Computed values

[HSE06] AlN, (Y_Al + Y_Al) complex, net charge -1, electron spin 1/2, roughly Cs local symmetry: total aluminum spin population = 0.24 electrons, total nitrogen spin population = 0.28 electrons, total yttrium spin population = 0.48 electrons
[r2SCAN] GaN, (O_N + Li_Ga) complex, net magnetization 1 μB (q = 0), 0 μB (q = -1) (remark: this method missed its lab check): (0/−) CTL above the VBM = 0.29 eV, (0/−) CTL below the CBM = 2.07 eV
[r2SCAN] Si diffusion along the coincidence interface of Rh(111) with O-terminated α-quartz SiO2(0001), matched at 13:4 surface cells, rotated by 13.9°, SiO2 strained by -1.5% and -1.5% (remark: this method missed its lab check; an idealized interface): energy of Si in the substitutional position above its ground-state configuration there = 0.00 eV, excess energy of the Si_Rh–V_Rh defect complex over the most favorable Si state there = 2.10 eV
[r2SCAN] amorphous indium-gallium oxide (1:5 In:Ga), O atom (bonded to 3 Ga; 2.65 Å from the defect) at an O vacancy holding two H (charge 0; as two H on metals; the missing O was bonded to 3 Ga; nearest metals Ga at 1.9 Å, Ga at 1.9 Å, Ga at 2.1 Å, Ga at 3.1 Å and Ga at 3.6 Å) (remark: such values missed their lab check; a learned potential made the glass): ¹⁷O quadrupole coupling C_Q (eQV_zz/h) = 5.55 MHz, quadrupolar asymmetry = 0.28
[r2SCAN] 4H-SiC, (Nᵢ + P_Si) complex, 4H polytype, charge +1, C1 symmetry, local vibrational mode: the 3rd highest of 4 (remark: may lie within the host's longitudinal optical band): ω_harm = 1009 cm^-1, harmonic wavenumber after ¹⁴N → ¹⁵N isotopic substitution at the defect N atom = 985 cm^-1
[PBEsol on HSE06 geometries] argutite (GeO₂), (Si_Ge + Al_Ge) complex, net charge 0, electron spin 1/2, roughly Cs local symmetry: total aluminum spin population = 0.00 electrons, total germanium spin population = -0.03 electrons, total oxygen spin population = 1.04 electrons, total silicon spin population = -0.01 electrons
[DLPNO-CCSD(T)/CBS//B3LYP-D4 plus ωB97M-V/SMD solvation] SiHF₃ + HOCl → HCl + SiF₃(OH) (in water), 1 molar in pure water, molecules treated as undissociated, explicit solvent omitted (remark: checked against only a few measurements): free-energy change ΔG from reactants to products at 25 °C = -365.2 kJ mol⁻¹
[r2SCAN+rVV10] ordered GeSe₀.₇₅S₀.₂₅ [#2], point defect Coᵢ, ordered phase of the alloy (remark: this charge state isn't settled): Bader charge on Co for defect charge state q = +2 = 0.39 e
[optB88-vdW//rev-vdW-DF2] the reaction cyclo[C(CHCH3)CHCHCHCH]* + O* → cyclo[C(CHCH2)CHCHCHCH]* + OH* on Rh(100) (remark: not checked against measurements): reaction energy for separately adsorbed reactants and products = -0.32 eV
[LC-ωPBE-D3(BJ)/SMD//B3LYP-D4] Si(NH₂)₂(OH)-N(SiH₃)₂ + NH₄⁺/HF₂⁻ reaction in water (Si–N cleavage, silicon nitride cluster model), 3 additional explicit water molecules, 1 M preassociated etchant, associative pathway (remark: this method missed its lab check): Gibbs free energy change from the separated reactants to the product complex at 25 °C = -52.7 kJ mol⁻¹
[rev-vdW-DF2] otherwise H-terminated Si(001)-2×1, band of the rock of GeH3 bonded to Si (mixed with the motion of the slab's own bonds; 2 modes per cell) at the reacting site after the step Ge2H6(g) → GeH3* + GeH3* (at the two atoms of one dimer (bare Si and bare Sn)), supercell cross-section 2.4 nm² (remark: the product may have lower forms): harmonic band position averaged over modes with intensities as weights = 455 cm^-1
[r2SCAN] Co substituting for Al at the coincidence interface of RhAl(110) with O-terminated α-quartz SiO2(0001), one solute atom per 1.25 nm², matched at 10:6 surface cells, rotated by 0°, SiO2 strained by 0.9% and -1.1% (remark: this method missed its lab check; an idealized interface, with no sites tried inside the SiO2; the partner has distorted; the conductor would break within itself first; the fracture surfaces are metastable; the bare oxygen-rich face may have a lower form): change in ideal work of separation per segregant atom, Rice-Wang thermodynamic model, segregant on the RhAl fracture surface (negative if embrittling) = -0.80 eV, areal change in work of separation caused by the solute (negative if embrittling), solute on the RhAl fracture surface = -0.10 J/m^2
[rev-vdW-DF2 on r2SCAN+rVV10 geometries] Cs single atom on free-standing 1L h-BN with a four-atom vacancy cluster (one N plus three neighbours) terminated by 6 H, one per rim atom (remark: not checked against measurements): cross-layer diffusion barrier starting at the landing site = 2.56 eV
[rev-vdW-DF2] amorphous SiO₂ surface with 4.1 OH groups per nm², band of the O-H stretch of hydrogen-bonded OH bonded to Si (one mode per cell) at the reacting site before the step O-H* + (O)2MoCl3* → (O)3MoCl2* + HCl (earlier: MoCl5 binds at O-H and loses Cl as HCl, then the grafted group loses Cl as HCl to another O-H), supercell cross-section 1.5 nm² (remark: not checked against measurements; one small patch, and a learned potential made the glass): I_IR per cell (E ⊥ surface) = 14 km/mol
[HSE06 ΔSCF on r2SCAN+rVV10 geometries] clean MgO(100) slab, surface Mg atom (bonded to 5 O, and to F of the adsorbate; 0.1 Å above the adsorbate-free surface's top heavy atom; one of 2 alike) beside intact adsorbed ClF3, at a coverage of 0.71/nm² (remark: its lab check passed, but had no case like this; at best metastable, as a reacted form is lower): Mg 2p3/2 binding energy shift relative to the substrate peak = 0.74 eV
[ωB97M-V/SMD//B3LYP-D4] second TS in the oxidation of the Zn-S linkage of the Zn(OH)(H₂O)₂-SH ZnS cluster by H₂O₂ in aqueous solution, 3 further explicit waters, etchant at 1 mol/L, multistep oxidation; at this point: Zn-O forms, S-O forms, Zn-S breaks, O-O breaks and H transfer (remark: probably too high, as this functional overestimates saddles with a long O-O bond): Zn-S Wiberg bond order (bond to the leaving group) = 0.21, partial charge on the central Zn from IAO population analysis = 1.53 e, IAO charge on the leaving S = -0.59 e, Zn-O Wiberg bond order (forming bond) = 0.10
[r2SCAN with half a core hole] a-InGaZnO (In:Ga:Zn = 3:2:1), O atom (neighbours Ga at 1.84 Å (which has 4 O), Ga at 2.00 Å (5 O), Zn at 2.05 Å (4 O), Zn at 2.18 Å (5 O)), melt-quench model no. 7, without defects, 1 eV smearing, energy calibration from the experimental ZnO peak position (remark: not checked against measurements; a learned potential made the glass): O K-edge absorption intensity at the top of peak 1 of 2 (as a cross section) = 1.17 Mb, absolute height of the 2nd of 2 peaks in the oxygen K-edge absorption spectrum = 1.10 Mb
[r2SCAN on r2SCAN+rVV10 geometries] bare Mo(110), C atom (bonded to N and 3 C; one of 2 alike) of intact adsorbed SiH2(NHtBu)2, coverage 0.65 per nm² (remark: at best metastable, as a reacted form is lower): ground-state Bader charge of C = 0.38 e, final-state Bader charge of C, including the core-hole charge = -0.70 e, increase in the adsorbate's Bader electron population with the core hole (an overestimate of the charge transfer) = 0.51
[HSE06 ΔSCF on r2SCAN+rVV10 geometries] hydroxylated (111)-oriented slab of bixbyite In₂O₃ with 3.4 bridged OH groups per nm², surface In atom (bonded to 5 O, and to O of the adsorbate; 1.4 Å below the adsorbate-free surface's top heavy atom; one of 2 alike) beside the adsorbed product of the step OH* + CF3COOH → O2CCF3* + H2O, at a coverage of 0.56/nm² (remark: its lab check passed, but had no case like this; its calibration, in a metal, may not carry over; the product may have lower forms): In 3d5/2 core ionization energy (relative to the vacuum level of the surface with no adsorbate, calibrated using one experimental peak) = 448.47 eV
[r2SCAN ΔSCF on r2SCAN+rVV10 geometries] clean, distorted cubic TaN(100) surface, C atom (bonded to H and 2 C, and to Ta of the surface; C-C 1.52 Å, C-surface Ta 2.27 Å) of intact adsorbed Ru(EtCp)2, at a coverage of 0.65/nm² (remark: not checked against measurements; the thin slab distorts; the surface is metastable, as it has a lower form; a lower magnetic state wasn't used; partly dissociated, with a bond stretched by over 18%; the slab is probably too thin, so it may be 0.4 eV off; a bond of the surface opens): carbon 1s core-electron binding energy plus the adsorbate-free surface's work function, relative to C bonded to H, 2 C and Ru in gas-phase bis(ethylcyclopentadienyl)ruthenium(II) (1.43, 1.43 and 2.18 Å from its heavy neighbours) = -2.89 eV, initial-state part of the C 1s shift (relative to C bonded to H, 2 C and Ru in gaseous Ru(EtCp)2, 1.43, 1.43 and 2.18 Å from its heavy neighbours, after adding the adsorbate-free surface's work function) = -0.78 eV, final-state (screening) part of the C 1s shift (relative to C bonded to H, 2 C and Ru in gaseous Ru(EtCp)2, 1.43, 1.43 and 2.18 Å from its heavy neighbours, after adding the adsorbate-free surface's work function) = -2.11 eV
[r2SCAN on HSE06 geometries] alpha-Al2O3 [R-3c], Ga on Al's site next to Mg on Al's site, charge +1, spin 1, about C1 symmetry, nucleus: O with 3 Al at 1.83 to 1.92 Å and 1 Mg at 1.96 Å, 4.24 Å from the atom with the most spin: atomic spin population (Voronoi partitioning) = 0.102 electrons
[PBEsol] amorphous InGaZnO4 with 6.9 OH per nm², band of the bend of OH bonded to In and Zr (the lower in wavenumber of 2 such; one mode per cell) at the reacting site before the step O-ZrCl3* + H2O → O-ZrCl2(OH)* + HCl (earlier: ZrCl4 binds at O-H and loses Cl as HCl), 1.2 nm² cell (remark: not checked against measurements; one small patch, and a learned potential made the glass; other bonds also changed, which the equation doesn't show): I_IR per cell (E ⊥ surface) = 72 km/mol
[PBEsol molecular dynamics] fluorinated monoclinic HfO₂(1̄11) surface with 18.3 F atoms per nm², one impact of a neutral 5 eV O atom, incident along the surface normal, on a trajectory passing 1.14 Å from the F atom 1.0 Å above the top and 1.30 Å from the Hf atom 0.5 Å below the top, substrate at 0 K (remark: not checked against measurements; one trajectory, not a mean): largest depth attained by O along the inward normal from the uppermost host atom (negative above it) = -0.43 Å, E_recoil,max (slab atoms) = 0.99 eV
[HSE06 on r2SCAN geometries] a-InGaZnO (In:Ga:Zn = 3:1:1), O atom (bonded to 3 In and 1 Ga; to 3 In without the defect; 2.66 Å from the defect) at an O vacancy holding two H (charge +2; as one H on metal and a hydroxyl; the missing O was bonded to 2 In and 1 Ga; nearest metals Ga at 1.7 Å, In at 2.3 Å, In at 2.9 Å, In at 3.3 Å and Zn at 3.4 Å) (remark: such values missed their lab check; a learned potential made the glass; includes a lasting rearrangement of the glass): ¹⁷O quadrupole coupling C_Q (eQV_zz/h) = 1.98 MHz
[r2SCAN ΔSCF] amorphous indium-gallium oxide (1:1 In:Ga), O atom (neighbours Ga at 2.01 Å (which has 5 O), In at 2.12 Å (5 O), In at 2.16 Å (5 O), In at 2.32 Å (5 O); 2.4 Å from the defect) at an O vacancy (charge +2; the missing O was bonded to 1 In and 2 Ga; nearest metals Ga at 1.9 Å, Ga at 2.1 Å, In at 2.4 Å, In at 3.4 Å and In at 3.6 Å) (remark: not checked against measurements; a learned potential made the glass; without the cell's charged background, about 0.2 eV higher per unit of positive charge): ΔE_B(O 1s) with respect to the pristine-film O average = 0.75 eV
[harmonic transition-state theory on optB88-vdW//rev-vdW-DF2] Hf(HBr)(NH₂)* formation from Hf(NH₃)Br* on Hf/N-terminated HfN(100) (remark: the same calculation in rev-vdW-DF2 missed its lab check on barriers; the path's real top is probably higher; only an estimate, as no saddle converged; a reactant or product has no intact minimum): log10 k_fwd (s⁻¹) at 200 °C = -3.8, log10 k_fwd (s⁻¹) at 300 °C = -0.9, log10 k_fwd (s⁻¹) at 400 °C = 1.1
[r2SCAN] zinc blende Si₀.₅Ge₀.₅, (P_Ge + Ga_Si) complex, an ordered alloy, charge 0, C3v symmetry, local vibrational mode: the highest of 4, 2-fold degenerate: fraction of the mode's kinetic energy localized on the defect's P atom = 0.32, fraction of the mode's kinetic energy on a Si atom 2.33 Å from the defect's P atom (largest fraction among 3 such atoms) = 0.15, fraction of the mode's kinetic energy on a Si atom 2.33 Å from the defect's P atom (2nd largest fraction among 3 such atoms) = 0.15, 3rd highest kinetic energy distribution (KED) fraction among the 3 silicon atoms 2.33 Å from the defect's phosphorus = 0.14
[r2SCAN+rVV10//rev-vdW-DF2] the reaction CH3CHCHC* → CH2CHCHC* + H* on Si/Ti-terminated C54-TiSi2(131) (axes a < b < c) (remark: not checked against measurements): reaction energy for separately adsorbed reactants and products = 0.20 eV
[rev-vdW-DF2] reaction Ru(tmm)(CO)3* → Ru(CH2C(CH)CH2)(CO)3* + H* on Al-terminated RuAl(100) precovered with 3.1 CH3CH(CH2)CH3 per nm², 1.61 nm² cell, tmm: trimethylenemethane (remark: this method missed its lab check on clean surfaces' barriers): forward barrier E_a,fwd, referenced to the adsorbed reactant = 1.34 eV, apparent activation energy relative to the gas-phase reactant = 0.35 eV, transition-state energy relative to that on the clean surface, both referenced to the gas phase = 0.59 eV
[HSE06] O vacancy with 2 of its neighboring O swapped for 2 N, near the a-HfO₂/a-Al₂O₃ interface, z = 0.1 Å into amorphous Al₂O₃, with z = 0 at interface 1 (remark: one site in one model; shallow levels aren't counted; the defect moves or rebonds away from this site; includes a wider rearrangement of the stack; a more oxidized form may be more stable): stable charge state at the a-HfO₂ VBM = 6 e, thermodynamically stable charge state for E_F at the a-HfO₂ CBM = -2 e
[PBEsol on r2SCAN geometries] molybdenum interstitial in amorphous WO₃, E_F = E_g/2 above the VBM (remark: not checked against measurements; a learned potential made the glass): charge state with the lowest formation energy = 6 e
[r2SCAN] amorphous indium-zinc oxide (2:1 In:Zn), O atom (bonded to 4 Zn; 3.66 Å from the defect) at interstitial H (charge +1; as a hydroxyl; nearest metals In at 2.6 Å, In at 2.7 Å, In at 3.0 Å, In at 3.1 Å and In at 3.1 Å) (remark: such values missed their lab check; a learned potential made the glass; includes a lasting rearrangement of the glass): ¹⁷O quadrupole coupling C_Q (eQV_zz/h) = 1.85 MHz, quadrupolar asymmetry = 0.78